Computed values

PET-OMAD-S (machine-learned potential) predicts that Pb4SnSe4Te (space group R3m, no. 160) has a lowest zone-center optical phonon frequency (negative if imaginary) of 31.61 cm-1. OFR2 gives Ge4P5N3 (space group R3, no. 146) a cell volume per atom of 14 A^3/atom. r2SCAN predicts that NiGaO3 (space group P6_3/mmc, no. 194) (on the lattice of MnGaO3) has a mean density of states in a window of roughly ±0.2 eV centred on E_F of 0.264 states/eV per atom, a spin polarization P close to the Fermi level of 100 % and a highest spin magnetic moment among all atomic sites of 1.073 μB. MACE-MPA-0 (machine-learned potential) gives Pt2Pd3 (space group I4/mmm) a ΔH_f of 0.0 eV/atom. HSE06 gives Mg2PbF6 (space group P-31m, no. 162) a ΔH_f of -3.3 eV/atom. HSE06+D3(BJ) gives CBr4N2S3 (space group Pna2_1, no. 33) a cell volume per atom of 23 A^3/atom. PBEsol predicts that In6Te2S (space group C2/m, no. 12) has a mean density of states in a window of roughly ±0.2 eV centred on E_F of 0.328 states/eV per atom. EAM (force field) predicts that Co3PdNi2 (space group Amm2, no. 38) (remark: without LO-TO splitting) has a top zone-centre optical mode of 292 cm-1.